Computed values

crystal  system  functional  shortest Rh–C separation, defect charge +1 [Å]  off-center distance of the Rh dopant, charge state +1 [Å]  shortest Rh–C separation, defect charge 0 [Å]  off-center distance of the Rh dopant, charge state 0 [Å]  shortest Rh–C separation, defect charge -1 [Å]  off-center distance of the Rh dopant, charge state -1 [Å]
β-carborundum  point defect Rh_{Si}  HSE06  1.96  0.01  1.99  0.01  2.02  0.01